Calculated properties

Formula; Case; Functional; Remark; log10 of the reactive sticking probability at 300 °C, assuming no blocking by the layer
reaction Rh(acac)(cod)* → Rh(cyclo[CH2CH2CHCHCH2CHCHCH])(acac)* + H* on Rh(111) precovered with 4.5 C2H5 per nm²; 1.57 nm² cell, acac: acetylacetonate, cod: 1,5-cyclooctadiene; harmonic transition-state theory on optB88-vdW//rev-vdW-DF2; "the same calculation in rev-vdW-DF2 missed its lab check on clean surfaces' barriers; any barrier to entering the layer is left out; may be too fast, as any rise to the separated fragments isn't counted"; -3.6
reaction MoH2(EtCp)2* → MoH2(cyclo[C(CHCH3)CHCHCHCH])(EtCp)* + H* on Mo(110) precovered with 9.1 O per nm²; periodic surface cell of 1.75 square nanometres; harmonic transition-state theory on r²SCAN+rVV10//rev-vdW-DF2; "the same calculation in rev-vdW-DF2 missed its lab check on clean surfaces' barriers; may be too fast, as any rise to the separated fragments isn't counted"; 0.0
the reaction Ru(CO)4* → Ru(CO)3* + CO* on Ru(0001) precovered with 7.9 NH per nm²; 1.02 nm² cell; harmonic transition-state theory on optB88-vdW//rev-vdW-DF2; "the same calculation in rev-vdW-DF2 missed its lab check on clean surfaces' barriers; the layer rearranges into a higher form than its reference, and a lower one may exist; may be too fast, as any rise to the separated fragments isn't counted"; 0.0
HCOOH* dissociation to HCOO* + H* on CO/Ir(111) with 3.9 CO species/nm²; periodic surface cell of 1.03 square nanometres; harmonic transition-state theory on optB88-vdW//rev-vdW-DF2; "the same calculation in rev-vdW-DF2 missed its lab check on clean surfaces' barriers; any barrier to entering the layer is left out"; -1.0